intermetallic Ni3Sn4 [C2/m], (101) single crystal, in-plane transport perpendicular to [010], fully diffuse surface scattering (p = 0) by r2SCAN + a Boltzmann size-effect model (remark: not checked against measurements; its bulk resistivity comes from a calculation that missed its lab check) → thin-film resistivity at 295 K and 5 nm thickness 26.2 uOhm cm, thin-film resistivity at 295 K and 10 nm thickness 21.2 uOhm cm, thin-film resistivity at 295 K and 20 nm thickness 18.5 uOhm cm